Calculated properties

aluminium (Al) (Fm-3m), F-N complex (off-center substitutional F at the Al site, interstitial N), 108-site supercell, 2.72 Å apart, sharing no host neighbours, F beside 3 Al, N beside 3 Al
functional: r2SCAN
excess relaxation volume of the pair over the two separated defects combined: -1.6 Å³
maximum displacement d_max of the host atoms: 0.17 Å
partial charge on fluorine from Bader analysis: -1.04 e
shortest fluorine-aluminum distance: 1.93 Å
off-center displacement of F: 1.60 Å
partial charge on nitrogen from Bader analysis: -2.24 e

copper (Cu) (Fm-3m), substitutional-interstitial Mn-N pair (Mn on the Cu site), 108-site supercell, 4.05 Å apart, sharing 1 host neighbour, N beside 6 Cu
functional: r2SCAN
excess relaxation volume of the pair over the two separated defects combined: -0.1 Å³
maximum displacement d_max of the host atoms: 0.14 Å
partial charge on manganese from Bader analysis: 0.72 e
shortest manganese-copper distance: 2.51 Å
off-center displacement of Mn: 0.03 Å
partial charge on nitrogen from Bader analysis: -1.21 e

CuAl2 (I4/mcm), C-N pair (interstitial C and interstitial N), θ phase structure, 96-site supercell, 2.78 Å apart, sharing 2 host neighbours, C beside 4 Al, N beside 4 Al
functional: r2SCAN
excess relaxation volume of the pair over the two separated defects combined: 2.0 Å³
maximum displacement d_max of the host atoms: 0.21 Å
shortest carbon-aluminum distance: 1.93 Å
shortest nitrogen-aluminum distance: 1.83 Å